First-principles data

HISS run on rhombohedral RbSbTe2 (11-20) surface (R3m, no. 160), t_film = 6.7 Å finished: conduction band minimum below the vacuum level = 3.3 eV
BEEF-vdW run on trigonal Au2Cu2Sn3Bi (11-20) surface (P3m1, no. 156), t_film = 10.7 Å finished: mean density of states in a window of roughly ±0.2 eV centred on E_F = 0.484 states/eV per atom
optB88-vdW run on hexagonal SrMgAl4 (10-10) surface (P6/mmm, no. 191), t_film = 16.1 Å finished: E_vac − E_F = 4.3 eV
DFT-PBEsol run on triclinic In6GaSb7 (P1, no. 1), neutral gallium on the antimony site (GaSb) (site 7 of 7), 28-atom cell, chemical potentials of the pure elements finished: formation energy = 1.3 eV
MACE-MPA-0 (machine-learned potential) run on Ba2SiGeN4 (I-4) finished: formation energy referenced to the I-42d phases of BaSiN2 and BaGeN2 = 0.856 meV per atom
DFT-r2SCAN run on tetragonal double perovskite Sr2ZnWO6 (100) surface, t_film = 8.3 Å finished: valence band maximum below the vacuum level = 5.7 eV
DFT-r2SCAN run on Rh5Cu (C2/m), (010) surface, 3.8 Å film finished: calculated band gap E_g = 0.0 eV
PBEsol+D3 run on BaGa4O7 (C2/c), S substituting for O (site 3 of 4), 1 in 14 (remark: doubtful: it includes the strain energy of another functional's geometry) finished: energy of substitution = 1.9 eV
HSEsol run on tetragonal TiPtAl5 (P4/mmm, no. 123), neutral missing aluminum atom (VAl) (12-fold site), calculated in a cell of 28 atoms finished: mean density of states in a window of roughly ±0.4 eV centred on E_F = 0.317 states/eV per atom
DFT (LDA) run on Zn8SeTe7 (Cm), neutral F interstitial, 32-atom cell, from the pure elements (remark: doubtful: it includes the strain energy of another functional's geometry) finished: formation energy = -2.1 eV
DFT-r2SCAN run on Ca2Mg6Y (P6/mmm), (10-10) surface, 7.9 Å film finished: E_vac − E_F = 3.4 eV
DFT-HSE06 run on orthorhombic Cs2As3 (Fmmm, no. 69), neutral fluorine interstitial (F_i), 30-atom supercell, Cs-rich conditions (remark: doubtful: it includes the strain energy of another functional's geometry) finished: formation energy = -3.1 eV
B1WC run on cubic LiCa4B3N6 (Im-3m, no. 229) finished: calculated widest gap in the density of states around E_F = 3.256 eV, calculated HOMO-LUMO energy gap ΔE_HL = 3.256 eV
r2SCAN+D3(BJ) run on tetragonal AgInGeS4 (I-4, no. 82), tin replacing indium (SnIn), 1 out of 5 finished: net spin magnetization integrated over the cell = 1 μ_B, largest local spin magnetic moment μ_spin = 0.175 μ_B
DFT-r2SCAN run on tetragonal LaAg6Al2 (P4/mmm, no. 123), neutral missing lanthanum atom (VLa), calculated in a cell of 36 atoms finished: mean outward displacement of first-shell atoms from the defect site = -0.020 Å, greatest distance moved by any host atom = 0.104 Å
DFT-PBEsol run on tetragonal NbIr2Rh (P4/mmm, no. 123), neutral rhodium on the iridium site (RhIr), calculated in a cell of 32 atoms finished: mean density of states in a window of roughly ±0.4 eV centred on E_F = 0.476 states/eV per atom